Simulation summary

When the (02-21) surface of rhombohedral La3AsSe3 (No. 161) is calculated with r²SCAN+rVV10, the surface energy σ is 0.94 J/m^2.